Within harmonic transition-state theory on rev-vdW-DF2, the reaction MoCp(CO)2(NO)* + O* → MoCp(CO)(NO)* + CO2* on Mo(111) (remark: this method missed its lab check on barriers; a much lower path may exist; the path's real top is probably higher; only an estimate, as no saddle converged) is found to have a log10 of the reverse rate constant in s⁻¹ at 300 °C, per site at unit coverages of -7.6.
Within HSE06, vanadium (V, which isn't a vacancy) on Si's site next to interstitial H in 4H-SiC (P63mc) (4H polytype, charge +1, spin 1/2, on the quasi-cubic site of Si, about C1 symmetry, nucleus: Si with 4 C at 1.85 to 1.95 Å and 1 V at 2.62 Å, 2.62 Å from the atom with the most spin) (remark: the isotropic part lacks core polarization) is found to have a ²⁹Si HFC A_xx (principal value of smallest magnitude) of -31.5 MHz, an intermediate-magnitude principal value of the ²⁹Si hyperfine tensor of -32.3 MHz and a ²⁹Si A-tensor eigenvalue of greatest magnitude of -35.3 MHz.
Within ωB97X-D3(BJ), the product complex of the gas-phase ligand exchange RuHCl(CO)3 + AlH3 → RuH2(CO)3 + AlH2Cl (singlet) is found to have a d(Ru–Cl) for the bond broken by the reaction of 3.93 Å, a Mayer bond index of the Ru-Cl bond that the reaction cleaves of 0.00, a d(Al–H) for the bond broken by the reaction of 1.85 Å, a Mayer bond index of the Al-H bond that the reaction cleaves of 0.35, a separation of the ruthenium and hydrogen atoms between which the reaction forms a bond of 1.70 Å and a Ru–H Mayer BO (bond made in the reaction) of 0.54.
The complex formed by boron at the silicon position and hafnium at the silicon position in beta-Si3N4 (P6_3/m) (charge 0, spin 1/2, about Cs symmetry, nucleus: N with 1 B at 1.59 Å, 1 Si at 1.76 Å and 1 Hf at 2.04 Å, with the most spin) was studied in r2SCAN on HSE06 geometries (remark: in a test radical the isotropic part was over 25% off the all-electron value), where its a_iso(¹⁴N) equals 43.4 MHz and its ¹⁴N dipolar HFCC A_dip (A∥ = A_iso + 2A_dip) equals 32.5 MHz.
Within r2SCAN+rVV10, the reaction Mg-O + NH3 → Mg-NH2 + H-O of one molecule with one Mg-O bond in amorphous phase of CaMgSi2O6 (at one 2.1 Å bond picked for a low transition state, with the attacked Mg bonded to 5 O, and the leaving O to 1 Si, 2 Mg and 1 Ca at angles of 94°, 96° and 163° to the bond, at the transition state) (remark: a learned potential made the glass; other bonds change too) is found to have a Bader atomic charge Q of the attacked magnesium centre of 1.68 e, an AIM charge on the departing oxygen atom of -1.53 e, a net Bader charge on the reacting molecule's N of -1.54 e and a q_Bader(transferred H) of 0.59 e.
The ligand transfer F* + BCl3 → Cl* + BFCl2, which hands Cl to a top Ba atom (originally bonded to 7 F) on BaF2(111) (1.48 nm² cell) was studied in ωB97M-V//r2SCAN+rVV10 (remark: not checked against measurements), where its E_ads before reaction (negative = bound) equals -1.72 eV, its ΔE_r from isolated reactants to desorbed products equals -0.94 eV, its reaction energy from the separated reactants to the adsorbed products, before desorption equals -1.29 eV and its E_des of the gaseous product equals 0.35 eV.
Within r2SCAN, an O atom (bonded to 4 Zn; 3.82 Å from the defect) at interstitial H (charge -1; as a hydroxyl; nearest metals Zn at 2.5 Å, Ga at 2.7 Å, Zn at 2.7 Å, In at 2.9 Å and In at 2.9 Å) in amorphous oxide with a metal composition of In:Ga:Zn = 2:1:3 (remark: not checked against measurements; a learned potential made the glass; it may ionize in a larger cell; metals trap two of the electrons, and in HSE06 such forms are almost never as stable as charge +1; includes a lasting rearrangement of the glass; without the cell's charged background, about 0.2 eV higher per unit of positive charge; with the core hole its sign may differ) is found to have an O 1s binding energy shift in the initial-state approximation, relative to the O mean in the pristine film of 0.04 eV and an O 1s binding energy shift in the initial-state approximation, relative to the same atom without the defect of 0.35 eV.
Within LAK ΔSCF on r2SCAN geometries, a Ga atom (neighbours O at 1.85, 1.87 and 1.88 Å; H at 1.64 Å; nearest metal Zn at 2.96 Å; 1.64 Å from the defect) at an O vacancy holding one H (charge +1; as H on metal; the missing O was bonded to 1 Ga and 3 Zn; nearest metals Ga at 1.8 Å, Zn at 2.0 Å, Zn at 2.3 Å, Zn at 3.1 Å and Ga at 3.4 Å) in a-Ga-Zn-O (cation ratio Ga:Zn = 1:2) (remark: not checked against measurements; a learned potential made the glass; includes a lasting rearrangement of the glass; without the cell's charged background, about 0.2 eV higher per unit of positive charge) is found to have a Ga 2p XPS binding energy shift vs. the mean over Ga atoms in the defect-free film of 0.59 eV.
Within ωB97M-V//ωB97X-D3(BJ), Nb(CH3)3Cl2 + Zn(C2H5)2 → Nb(C2H5)(CH3)3Cl + Zn(C2H5)Cl (gas-phase ligand exchange) (remark: not checked against measurements; DFT didn't confirm the whole path; a lower saddle may exist; part of the path wasn't followed, so the barrier may be higher) is found to have a 298 K enthalpy of the transition structure on the singlet PES relative to infinitely separated reactants of 15.9 kJ/mol.
An O atom (bonded to 3 Zn at 1.86 to 1.93 Å) in amorphous oxide with a metal composition of In:Ga:Zn = 1:3:6 (defect-free, quenched sample 8) was studied in r2SCAN (remark: such values missed their lab check; a learned potential made the glass), where its ¹⁷O NMR quadrupolar coupling parameter C_Q equals 4.34 MHz and its quadrupolar asymmetry equals 0.34.
Within rev-vdW-DF2, the surface step MoCl4* + Si* → MoCl3* + SiCl* on the Si-terminated Mo3Si(110) surface carrying 8.9 preadsorbed Si per nm² (1.35 nm² cell) (remark: this method missed its lab check on clean surfaces' barriers) is found to have a barrier height from the separately adsorbed reactants of 0.61 eV and a transition-state destabilisation relative to the clean surface, both energies referenced to the gas (positive = less stable) of 1.40 eV.
Within r2SCAN+rVV10, a surface O atom (bonded to H and 2 Zr; donating an H bond to O; 0.1 Å above the adsorbate-free surface's top heavy atom) beside reacted acetylacetone (enol) (split into C5H7O2 (on Zr) and H (on O)) on bare monoclinic ZrO2(001) (coverage 0.93 per nm²) (remark: the surface is metastable, as it has a lower form; other products may be lower) is found to have a d_O-H of 0.98 Å, an O-Zr bond length (min) of 2.09 Å, a longest O-Zr bond distance of 2.24 Å and a hydrogen-bond distance from the donated H to the O acceptor of 1.79 Å.
W(CO)6/fluorinated β-Ga2O3(010) (F_t 2.9 nm⁻², F_br 8.7 nm⁻²) (coverage 0.73 per nm², intact) was studied in ωB97M-V//r2SCAN+rVV10 (remark: not checked against measurements; the surface is metastable, as it has a lower form), where its adsorption energy E_ads (negative = exothermic) equals -1.10 eV.
Within r2SCAN, an O atom (bonded to 4 In; 2.75 Å from the defect) at an O vacancy holding one H (charge +1; as H on metal; the missing O was bonded to 4 In; nearest metals In at 2.1 Å, In at 2.1 Å, In at 2.4 Å, In at 2.5 Å and In at 3.5 Å) in In2O3 (amorphous) (remark: such values missed their lab check; a learned potential made the glass) is found to have a ¹⁷O NMR quadrupolar coupling parameter C_Q of -2.03 MHz and a quadrupolar asymmetry of 0.84.
heavily vanadium-doped ZnO (P63mc, 2.78% of the zinc replaced, 1.2×10²¹ dopant atoms/cm³) (periodic array of neutral dopants, at the undoped r2SCAN lattice, no spin-orbit coupling) was studied in HSE06 on r2SCAN geometries (remark: not checked against measurements; one dopant per cell can't show mixed charge states), where its number of conduction-band electrons per donor equals 1.
An O atom (bonded to 1 In, 1 Ga and 1 Zn at 1.86 to 2.07 Å) in amorphous oxide with a metal composition of In:Ga:Zn = 2:1:2 (defect-free, quenched sample 6) was studied in r2SCAN (remark: such values missed their lab check; a learned potential made the glass), where its ¹⁷O NMR quadrupolar coupling parameter C_Q equals 5.75 MHz and its quadrupolar asymmetry equals 0.49.
B on Mg's site next to a vacancy of O in MgO (Fm-3m) (charge +2, spin 1/2, about Cs symmetry, nucleus: O with 6 Mg at 2.06 to 2.17 Å, 3.67 Å from the atom with the most spin, mean of 2 alike) was studied in r2SCAN on HSE06 geometries, where its ¹⁷O NQCC equals -0.67 MHz and its Voronoi atomic spin population ρ equals 0.020 electrons.
Iron at the yttrium position in cubic Y2O3 (Ia-3) (charge +1, spin 2, on the Y site with 6 O at a mean 2.28 Å, about Ci symmetry, nucleus: O with 1 Fe at 2.24 Å and 3 Y at 2.24 to 2.29 Å, 2.24 Å from the atom with the most spin, mean of 2 alike) was studied in HSE06, where its smallest-magnitude principal value of the ¹⁷O hyperfine tensor equals -7.62 MHz, its intermediate-magnitude principal value of the ¹⁷O hyperfine tensor equals -7.89 MHz, its ¹⁷O principal hyperfine coupling constant (largest in magnitude) equals -20.6 MHz and its core spin-polarisation contribution to A_iso(¹⁷O) equals 3.79 MHz.
the gas-phase dissociative electron attachment e⁻ + TiCl3(NMe2) → TiCl2(NMe2)⁻ + Cl was studied in CCSD(T)//ωB97X-D3(BJ) (remark: not checked against measurements; some of this molecule's thresholds have a large triples correction), where its thermochemical threshold at 0 K equals 3.23 eV.
Carbon at the selenium position in zinc-blende ZnSe (F-43m) (charge -2, no free-carrier scattering, 1e20 defects/cm³, 300 K, relaxation-time approximation) was studied in r2SCAN + T-matrix and Boltzmann transport (remark: this method missed its lab check on dopants that give free carriers; the defect's scattering is probably a little low), where its upper cutoff frequency for 50% of the cumulative phonon thermal conductivity equals 1.2 THz and its phonon mean free path ℓ at which the normalised accumulated κ is 50% equals 160 nm.
the reaction SiH3N(CH3)2* → N(CH3)2* + SiH3* on Si-terminated PtSi(011) (axes b < a < c) precovered with 3.8 PF3 per nm² (1.58 nm² cell) was studied in rev-vdW-DF2 (remark: the barrier may be far too high, as the path may not begin at the reactant's lowest pose; counts from the reactant's rearranged layer; the top may be too high, as its layer is in a higher form than the reactant's), where its nitrogen-silicon distance in the activated complex (bond being broken) equals 2.05 Å, its transition-state imaginary-mode wavenumber with immobile slab atoms, sign dropped equals 245 cm⁻¹, its transition-state net Bader charge of the adsorbate equals -0.19 e and its change in forward activation energy on including zero-point energy equals -0.04 eV.
Within PBEsol ΔSCF on HSE06 geometries, an Al atom (bonded to 4 O at 1.69 to 1.95 Å; 3.2 Å from the defect's centre; 0.3 Å into the amorphous InGaZn4O7 from the interface) at an O vacancy (charge 0; 1.0 Å into the amorphous InGaZn4O7 from the interface) in a stack of amorphous Al2O3 on an amorphous InGaZn4O7 substrate (remark: atoms' shifts narrowly missed their lab check; one small model of the interface; includes a wider rearrangement of the stack; atoms move off their sites; the frozen core made Al's shifts 12% off in test molecules) is found to have an Al 2p core-level shift (CLS) referenced to the same atom in the defect-free cell of 0.38 eV, a ΔE_B^initial(Al 2p) vs. the same atom without the defect of 0.43 eV and a final-state relaxation contribution to the Al 2p BE shift vs. the same atom with no defect of -0.05 eV.
An ordered monolayer of the alkyne C6H10 (R-C≡CH → RCC* + ½ H2, R = butyl) on bare (111)-oriented iridium surface (4.49 molecules per nm², 2 per cell) was studied in rev-vdW-DF2 (remark: this kind of calculation missed its lab check), where its monolayer height, measured from the uncoated surface's highest atom to the molecules' highest atom with H omitted equals 6.1 Å.
a Ga-site vacancy close to the HfO2/GaN(0001) interface (4.2 Å into the GaN from interface 2, the N face, (000-1), of GaN against HfO2, at a site bonded to 4 N) was studied in HSE06 (remark: one site in one model; shallow levels aren't counted; the defect moves or rebonds away from this site; includes a wider rearrangement of the stack), where its preferred charge state in the p-type limit (Fermi level at the GaN VBM) equals 4 e and its stable charge q at the GaN conduction-band edge Fermi level position equals -3 e.